Crystal  System  Method  Remark  ΔG at 25 °C from the lower to the upper of the two points defining the ωB97M-V barrier [kJ mol⁻¹]
hydrolytic scission of the Si–N linkage of Si(NHSiH3)2(OH)-NHSiH3, a molecular model of silicon nitride, facilitated by 1,2-diaminoethane in aqueous medium  3 additional explicit H₂O, etchant at 1 mol L⁻¹, associative reaction path  B3LYP-D4/C-PCM  this method missed its lab check; ωB97M-V's Si-N barriers are far below those from measured etch rates  72.2
cleavage of the Ge–Si bond by HF in water for the GeH(SiH3)F-SiH3 cluster model of SiGe  3 additional explicit H₂O, etchant at 1 mol L⁻¹, associative reaction path  B3LYP-D4/C-PCM  this method missed its lab check; ωB97M-V's barriers for Ge and SiGe are far above those from measured etch rates  167.8
aqueous-phase HOCl oxidation of the Si(SiH3)F2-SiH3 cluster model of Si at its Si-Si bond  reactants plus 3 explicit H2O, etchant conc. 1 M, multistep oxidative route  B3LYP-D4/C-PCM  this method missed its lab check  41.8
the aqueous cleavage of the Si-C bond of Si(OH)3-CH2SiH3 (a cluster model of SiC or SiCO) by NH2O⁻  3 further explicit waters, etchant at 1 mol/L, associative path  B3LYP-D4/C-PCM  this method missed its lab check; B3LYP-D4 and ωB97M-V disagree, so the saddle may be misplaced  158.1
the aqueous cleavage of the Si-N bond of Si(CH3)(NH2)2-NHSiH3 (a cluster model of SiCN) by water (helped by H3PO4)  3 further explicit waters, etchant at 1 mol/L, associative path  B3LYP-D4/C-PCM  this method missed its lab check; probably overstates the barrier, as another protonated group would leave first; ωB97M-V's Si-N barriers are far below those from measured etch rates  26.7
the aqueous cleavage of the Si-O bond of Si(NH2)3-OSiH3 (a cluster model of silicon oxynitride) by water  3 further explicit waters, in pure water, associative path  B3LYP-D4/C-PCM  this method missed its lab check; probably overstates the barrier, as another protonated group would leave first  85.5
aqueous cleavage of the Si-O bond of SiF2-O in the ring SiF2O(SiH2O) (a cluster model of strained SiO2) by acid hydrolysis with H3O⁺  3 additional explicit H₂O, etchant at 1 mol L⁻¹, associative reaction path  B3LYP-D4/C-PCM  this method missed its lab check; rough, as its top isn't a saddle; probably too high, as the hydronium must stay beside the bond  30.5
aqueous-phase oxidation by peroxyacetic acid of the Si-Si bond in silicon modeled as a Si(SiH3)F2-SiH3 cluster  reactants plus 3 explicit H2O, etchant conc. 1 M, multistep oxidative route  B3LYP-D4/C-PCM  this method missed its lab check  43.1
aqueous-phase acidic Si–F hydrolysis with H3O⁺ in a Si(SiH3)3–F cluster representing silicon after halogen etching  no further explicit waters, etchant at 1 mol/L, direct path with no adduct  B3LYP-D4/C-PCM  this method missed its lab check; with so few waters the separated reactants lie too high, so the etchant seems too reactive  165.5
the aqueous cleavage of the Si-N bond of Si(NH2)2(OH)-NHSiH3 (a cluster model of silicon nitride) by HF with H3O⁺  3 further explicit waters, etchant at 1 mol/L, its parts already together, associative path  B3LYP-D4/C-PCM  this method missed its lab check; probably overstates the barrier, as another protonated group would leave first; ωB97M-V's Si-N barriers are far below those from measured etch rates  38.5
Si–O bond cleavage in Si(OSiH3)F2-OSiH3 (a cluster model of SiO2) by H3PO4 together with H3O⁺ in aqueous solution  microsolvated by 3 additional H2O, c(preassociated etchant) = 1 mol/L, associative path  B3LYP-D4/C-PCM  this method missed its lab check  58.2
breaking of the Si–Cl bond in SiCl3-Cl by aqueous OH⁻  3 additional explicit H₂O, etchant at 1 mol L⁻¹, associative reaction path  B3LYP-D4/C-PCM  this method missed its lab check  56.1
VO(OH)2–OVO(OH)2 + H3O⁺(aq) (V–O acid hydrolysis, V2O5 cluster model)  microsolvated by 3 additional H2O, c(etchant) = 1 mol/L, bond hydrolysis  B3LYP-D4/C-PCM  this method missed its lab check; probably too high, as the hydronium must stay beside the bond; the metal has fewer neighbors than in many solids, so may react far more easily than its film; the metal may hold too few waters; ωB97M-V's barriers on metals are below measured ones; forms with a further bridge, which can be much lower, were left out  66.7
aqueous Si-Si cleavage reaction between HF and the SiH2(OH)-SiH2OH cluster model of silicon  3 additional explicit H₂O, etchant at 1 mol L⁻¹, associative reaction path  B3LYP-D4/C-PCM  this method missed its lab check  62.7
Si-Si cleavage by aqueous HF/HCl in silicon modeled as the Si(SiH3)2(OH)-SiH3 cluster  microsolvated by 3 additional H2O, c(preassociated etchant) = 1 mol/L, associative path  B3LYP-D4/C-PCM  this method missed its lab check  128.2
attack by water, facilitated by aqueous H2PO4⁻, that cleaves the Si–N linkage of a Si(OH)3-N(SiH3)2 cluster representing silicon nitride  3 additional explicit H₂O, etchant at 1 mol L⁻¹, associative reaction path  B3LYP-D4/C-PCM  this method missed its lab check; ωB97M-V's Si-N barriers are far below those from measured etch rates  77.0